Calculated properties

- monoclinic HfO$_{2}$, Ta$_\text{Hf}$–Lu$_\text{Hf}$ complex, charge state 0: r2SCAN Bader atomic charge at a single O site (distance to defect centre: 4.1 Å) -1.36 e